rhombohedral CoTlO2 (space group R-3m) by r2SCAN with spin-orbit coupling → signed inversion gap at the r2SCAN level (positive if normal, negative if inverted) -0.31 eV